r²SCAN run on Mg₂AuAg, (110) thin film, ≈9 Å thick, Ag → Cd substitution at the outermost Ag sites (remark: doubtful: the k-mesh, or the interpolation on it, may be too coarse) finished: work function = 4.16 eV
HISS run on YMnGe, (001) film, about 14 Å thick (on the ordered crystal's own axes), with Ga for the outermost Y (remark: doubtful) finished: work function = 4.74 eV
LDA run on Ni₂AgIn (P3̄m1), (101̄0) surface, 14.6 Å thick film finished: work function = 4.47 eV
optB86b-vdW run on NbPdSi (Pnma), (010) surface, 9.4 Å thick film finished: work function = 4.59 eV
BEEF-vdW run on Ba2SrMg (P4mm), (110) surface, 9.0 Å film finished: work function = 2.64 eV
HSE06 run on RhSn2 (Fm-3m), (311) surface, 11.4 Å film (remark: doubtful) finished: work function = 4.64 eV
r²SCAN+D3(BJ) run on Ba₂Au₂Sn (Immm), (100) surface, 9.5 Å thick film finished: work function = 2.72 eV
HSE06 run on MgCu₄P₂, (001) thin film, film thickness ~9 Å, plane indexed on the ordered lattice, Cd replacing the outermost Mg atoms finished: work function = 4.95 eV
PBEsol+SOC run on UCu₂As₂ (P3̄m1), (112̄0) surface, 6.0 Å thick film finished: work function = 3.84 eV
r²SCAN run on TiVMoCo (F4̄3m), (110) surface, 6.3 Å thick film finished: work function = 4.58 eV
GGA-PBEsol run on HfWO₄ (I4₁md), (110) surface, 4.8 Å thick film finished: work function = 4.37 eV
SOGGA run on AgCu₈ (R3̄), (0001) surface, 12.5 Å thick film finished: work function = 4.76 eV
GGA-PBEsol run on Hf₂Au₈Zn (Immm), (001) surface, 12.7 Å thick film finished: work function = 4.25 eV
HSE06 run on SnSb3Te6, Se substituting for Te (site 3 of 6) in a sheet, 1 in 12 finished: work function = 5.00 eV
GGA-PBEsol run on Sc₃RhNi₂ (P4/mmm), (110) surface, 8.9 Å thick film finished: work function = 3.77 eV
r²SCAN run on HgBi2 (P-3m1), (10-11) surface, 9.4 Å film finished: work function = 4.06 eV
rVV10 run on TaIrZn2 (F-43m), (110) surface, 10.9 Å film finished: work function = 4.83 eV
r²SCAN run on In₂Si₂P₃Br₃, substitutional Cd on the In site (CdIn) in a sheet, doped with 25% cadmium (remark: doubtful) finished: work function = 5.98 eV
HSE06 run on Co2Pt3Cu (P4/mmm), (110) surface, 7.6 Å film finished: work function = 4.87 eV
GGA-PBEsol run on Au3Ge2 (P-1), (010) surface, 10.5 Å film finished: work function = 4.62 eV
r²SCAN run on RhCuSe₄ (P2/m), (100) surface, 14.4 Å thick film finished: work function = 5.96 eV
HSE06 run on Pt₂GeSi₂ (P2₁/m), (100) surface, 11.9 Å thick film finished: work function = 4.68 eV
GGA-PBEsol run on Ta₈Zn (I4/mmm), (110) surface, 13.6 Å thick film finished: work function = 4.91 eV
SOGGA run on Ba₅ZnIn₂ (Pbam), (010) surface, 21.2 Å thick film finished: work function = 2.10 eV
TM run on HfTaNb₂C₄ (R3m), (112̄0) surface, 7.9 Å thick film finished: work function = 3.71 eV
r²SCAN+SOC run on CaIn₃Bi₂ (C2/c), (110) surface, 11.2 Å thick film finished: work function = 4.10 eV
LDA run on Hf₂TaS₃Te₃, two-dimensional crystal (remark: doubtful) finished: work function = 4.91 eV
WC run on MgNi₂In₄ (R3̄m), (112̄0) surface, 10.7 Å thick film finished: work function = 3.99 eV
r²SCAN run on CoCrAs₂ (Pmn2₁), (010) surface, 10.7 Å thick film finished: work function = 4.79 eV
HLE17 run on Ca₄PtAu, (101) thin film, around 12 Å thick, {111} surface in the parent cubic setting finished: work function = 2.76 eV
r²SCAN run on WC-type HfS, (112̄0) surface, 8.4 Å thick film finished: work function = 3.61 eV
HSE06 run on Ti₂NbC₂N (I4mm), (100) surface, 9.2 Å thick film finished: work function = 3.53 eV